DFT results

Compound, Case, Theory, Remark, Result
amorphous In-Ga-Zn oxide (In:Ga:Zn = 1:3:2), "H atom (of a hydroxyl; nearest O at 0.985 and 2.14 Å; its O has Ga at 2.01 Å (which has 5 O), Zn at 2.14 Å (4 O), In at 2.33 Å (6 O)) at interstitial H (charge +1; as a hydroxyl; nearest metals Ga at 2.5 Å, Zn at 2.7 Å, In at 2.8 Å, Ga at 3.4 Å and Ga at 3.4 Å)", HSE06 on r2SCAN geometries, "such values missed their lab check, which had only other elements; a learned potential made the glass", quadrupole coupling C_Q of ²H 0.243 MHz; field-gradient asymmetry η 0.03
amorphous oxide with a metal composition of In:Ga:Zn = 1:1:4, "Zn atom (bonded to 4 O; 3.86 Å from the defect) at an O vacancy holding one H (charge +1; as H on metal; the missing O was bonded to 4 Zn; nearest metals Zn at 2.0 Å, Zn at 2.0 Å, Zn at 2.0 Å, Zn at 3.0 Å and Zn at 3.4 Å)", LAK on r2SCAN geometries, "such values missed their lab check; a learned potential made the glass; the sign means little, as η is near 1", quadrupole coupling C_Q of ⁶⁷Zn 17.0 MHz
vapor-phase ligand metathesis of WOCl4 with Si2H6 giving WH(O)Cl3 and SiH3SiH2Cl, -, CCSD(T)//ωB97X-D3(BJ), "not checked against measurements; part of the path wasn't followed, so the barrier may be higher; its basis overbinds saddles with such heavy atoms, so the barrier is probably too low", "activation enthalpy at 298 K (from separated reactants, singlet path) 73.8 kJ/mol"
single Mo adatom on Mo(110) under 3% biaxial tensile strain, -, RPBE, the same calculation in r2SCAN+rVV10 missed its lab check on metal adatoms, adsorption energy from the free atom (negative if bound) -4.778 eV